Formula & Space group & System & Theory & Remark & Result \\
\hline
BaCaAu$_2$As$_2$ & No. 164 & neutral Au vacancy (V$_\text{Au}$), pure-element reservoirs, 24-atom supercell & MACE-MPA-0 (machine-learned potential) & - & formation energy E$_f$ 0.63 eV \\
Ga$_5$Al$_3$As$_2$Sb$_6$ & No. 6 & Se on the As site (Se$_\text{As}$) (next to 2 Al and 2 Ga), 1-in-4 replacement & vdW-DF2 & doubtful & substitutional energy -0.25 eV \\
VP$_2$S$_6$ & No. 146 & two-dimensional structure, 2-layer slab & DFT-LDA & - & magnetic moment per atom 0.11 μ_B/atom \\
Sc$_2$VC$_2$ & No. 15 & - & r²SCAN & - & a-axis length 5.406 angstrom; unit cell dimension b 9.755 angstrom; unit-cell parameter c 5.384 angstrom; calculated density 4.033 g/cm³; average nearest-neighbor distance ⟨d$_{NN}$⟩ 2.094 angstrom; conventional-cell β 107.0 ° \\
NaLiBe$_2$P$_2$ & No. 164 & Al on the Be site (Al$_\text{Be}$), 1-in-8 replacement & GGA-PBEsol & - & substitutional energy 0.86 eV \\
BaPtIn$_3$(1 0 0) surface & No. 107 & 9.5 Å thick film & GGA-PBEsol & - & work function Φ 3.66 eV \\
Zr6RuBi2 & P31m & Nb substituting for Zr (14-fold site), 1 in 18 & HSE & - & substitutional energy 0.51 eV \\
V$_3$Ru$_4$Ni(1 0 0) surface & No. 139 & 6.3 Å thick film & BEEF-vdW & - & density of states within about 0.2 eV of the Fermi energy 1.218 states/eV per atom \\